First-principles data

Q: What does optB86b-vdW give for a sheet of ReMoS2Se2 (space group C2/m) (1 layer) (remark: doubtful: it includes the strain energy of another functional's geometry)?
A: The ΔHf is -0.49 eV atom⁻¹.

Q: What does DFT (LDA) give for AlCuHfO6Ti (space group #146) (remark: doubtful)?
A: The average electron effective mass is 4.65 m0.

Q: What does DFT-PBEsol give for AsLi2PSe4 (space group #8)?
A: The formation energy referenced to the C2/m phases of LiAsSe2 and LiPSe2 is -1.592 meV per atom.

Q: What does DFT-PBEsol give for a 2D form of PS3Sn?
A: The ionization potential (IP) is 5.82 eV.

Q: What does DFT-PBE give for a (001) slab of Co3Fe2 (space group #139) (thickness t = 7.1 Å)?
A: The net spin moment is 2.09 μ_B/atom.

Q: What does DFT-r2SCAN give for a (100) slab of H2KN (space group #138) (thickness t = 7.4 Å)?
A: The ionization potential (IP) is 3.42 eV.

Q: What does HSE06@PBE give for a (10-10) slab of α-quartz O2Si (thickness t = 11.4 Å)?
A: The conduction band minimum below the vacuum level is 4.23 eV.
When O2Si (amorphous) is measured, the electron affinity is 0.9 eV (298 K).

Q: What does DFT-PBEsol give for a (111) slab of AgW3 (space group #221) (thickness t = 4.6 Å)?
A: The surface energy per unit area is 2.56 J/m^2.

Task: estimate the HSEsol result for a 2D form of Se2W.
Answer: ionization potential (IP) 5.56 eV

Q: What does DFT (LDA) give for a 2D form of 1T-HfS2 (space group #164) (5L)?
A: The theoretical direct gap Eg,dir is 1.673 eV.

Q: What does non-SCC DFTB+LJ (tight binding) give for a 2D form of BN (space group #42) (3L) (remark: doubtful: it includes the strain energy of another functional's geometry)?
A: The cleaving energy is 0.63 J/m^2.

Q: What does DFT-PBEsol give for a (11-20) slab of Al3CuNi (space group #156) (thickness t = 6.1 Å)?
A: The workfunction is 4.65 eV.